First-principles data

| Formula | Space group | Theory | Result |
|---|---|---|---|
| tetragonal Ba1 Cs2 O7 Pa2 | No. 139 | r2SCAN shifted to the HSE06 gap with spin–orbit coupling | refractive index perpendicular to the c axis at 589 nm 1.90; c-axis refractive index at 589 nm 1.95 |
| monoclinic C14H6F8Si | No. 15 | r2SCAN+rVV10 shifted to the HSE06 gap | refractive index at 589 nm at 28° to the c axis 1.49; index of refraction for b-polarized light (589 nm) 1.88; RI at 589 nm (vibration direction 16° from a) 2.03 |